Simulation summary

compound, symmetry, functional, DOS within ~0.2 eV of EF [states/eV per atom]
In4BNSb4, R3m, DFT-r2SCAN, 0.162